Computed values

When Y2Pt2Ge (space group #15) is calculated with r2SCAN, the 4d orbital population per Y atom (occupied states) is 2.0, the band center ε_4d − E_F of occupied Y states is -2.92 eV, the 5d orbital population per Pt atom (occupied states) is 9.0, the band center ε_5d − E_F of occupied Pt states is -3.87 eV, the 4s orbital population per Ge atom (occupied states) is 1.4 and the band center ε_4s − E_F of occupied Ge states is -9.14 eV.
When C13H24OS2 (space group #4) is calculated with r2SCAN+rVV10, the 3p orbital population per S atom (occupied states) is 3.4 and the S 3p-band center vs. VBM (occupied states) is -3.16 eV.
When LiCrGe2O6 (space group #15) is calculated with r2SCAN+U, the 3d orbital population per Cr atom (occupied states) is 4.0, the Cr 3d-band center vs. VBM (occupied states) is -2.11 eV, the 4s orbital population per Ge atom (occupied states) is 0.5, the Ge 4s-band center vs. VBM (occupied states) is -8.25 eV, the 4p orbital population per Ge atom (occupied states) is 1.0 and the Ge 4p-band center vs. VBM (occupied states) is -5.13 eV.
When C14H12N2NiO4 (space group P21/c) is calculated with r2SCAN+rVV10, the 2p orbital population per C atom (occupied states) is 2.7, the C 2p-band center vs. VBM (occupied states) is -5.58 eV, the 2p orbital population per O atom (occupied states) is 4.5 and the O 2p-band center vs. VBM (occupied states) is -5.43 eV.
We ran r2SCAN+rVV10 on Cs2MnSnTe4 (space group Fddd) and found that its 5p orbital population per Sn atom (occupied states) is 2.4, its 5s orbital population per Te atom (occupied states) is 1.8, its Te 5s-band center vs. VBM (occupied states) is -10.33 eV, its 5p orbital population per Te atom (occupied states) is 4.7 and its Te 5p-band center vs. VBM (occupied states) is -1.65 eV.
When RbInSb (space group #12) is calculated with r2SCAN+rVV10, the 4p orbital population per Rb atom (occupied states) is 6.0, the Rb 4p-band center vs. VBM (occupied states) is -12.54 eV, the 5s orbital population per In atom (occupied states) is 1.2, the In 5s-band center vs. VBM (occupied states) is -5.77 eV, the 5p orbital population per In atom (occupied states) is 1.9 and the 5s orbital population per Sb atom (occupied states) is 1.6.
We ran r2SCAN on Tl2Mn2SnS6 (space group #12) and found that its 6s orbital population per Tl atom (occupied states) is 1.8, its band center ε_6s − E_F of occupied Tl states is -5.03 eV, its 6p orbital population per Tl atom (occupied states) is 1.0, its 3d orbital population per Mn atom (occupied states) is 5.2, its band center ε_3d − E_F of occupied Mn states is -3.55 eV and its 5s orbital population per Sn atom (occupied states) is 1.2.
We ran r2SCAN on Ba2Ni3Ge2 (space group #51) and found that its 5p orbital population per Ba atom (occupied states) is 5.9, its band center ε_5p − E_F of occupied Ba states is -13.99 eV, its 3d orbital population per Ni atom (occupied states) is 8.9, its band center ε_3d − E_F of occupied Ni states is -1.79 eV, its 4s orbital population per Ge atom (occupied states) is 1.6 and its band center ε_4s − E_F of occupied Ge states is -8.85 eV.
We ran r2SCAN+rVV10 on CoIrBi6 (space group C2/m) and found that its 6p orbital population per Bi atom (occupied states) is 3.2 and its band center ε_6p − E_F of occupied Bi states is -2.72 eV.
We ran r2SCAN+U on Ba3YU2O9 (space group #8) and found that its 5f orbital population per U atom (occupied states) is 2.7, its U 5f-band center vs. VBM (occupied states) is -2.31 eV, its 2p orbital population per O atom (occupied states) is 4.9 and its O 2p-band center vs. VBM (occupied states) is -4.35 eV.
When RbAgRhF6 (space group #149) is calculated with r2SCAN, the 4p orbital population per Rb atom (occupied states) is 6.0, the Rb 4p-band center vs. VBM (occupied states) is -8.78 eV, the 4d orbital population per Ag atom (occupied states) is 9.9, the Ag 4d-band center vs. VBM (occupied states) is -1.04 eV, the 4d orbital population per Rh atom (occupied states) is 6.7 and the Rh 4d-band center vs. VBM (occupied states) is -3.32 eV.
When La2Pd5Zn12 (space group R-3m) is calculated with r2SCAN, the 3d orbital population per Zn atom (occupied states) is 10 and the band center ε_3d − E_F of occupied Zn states is -7.46 eV.
When ScZr2Te4 (space group #12) is calculated with r2SCAN+rVV10, the 3d orbital population per Sc atom (occupied states) is 1.8, the band center ε_3d − E_F of occupied Sc states is -2.74 eV, the 4d orbital population per Zr atom (occupied states) is 3.1, the band center ε_4d − E_F of occupied Zr states is -2.44 eV, the 5s orbital population per Te atom (occupied states) is 1.7 and the band center ε_5s − E_F of occupied Te states is -11.85 eV.
When BaAgInGe2 (space group #119) is calculated with r2SCAN, the 5p orbital population per In atom (occupied states) is 2.1, the band center ε_5p − E_F of occupied In states is -4.32 eV, the 4s orbital population per Ge atom (occupied states) is 1.5, the band center ε_4s − E_F of occupied Ge states is -8.81 eV, the 4p orbital population per Ge atom (occupied states) is 3.3 and the band center ε_4p − E_F of occupied Ge states is -3.03 eV.
When Eu2B5O9(OH)·H2O (space group #1) is calculated with r2SCAN, the 2p orbital population per B atom (occupied states) is 0.9, the B 2p-band center vs. VBM (occupied states) is -9.83 eV, the 2p orbital population per O atom (occupied states) is 4.5 and the O 2p-band center vs. VBM (occupied states) is -7.51 eV.
We ran r2SCAN on Ba4Ti2IrO10 (space group #64) and found that its 2p orbital population per O atom (occupied states) is 5.0 and its O 2p-band center vs. VBM (occupied states) is -3.40 eV.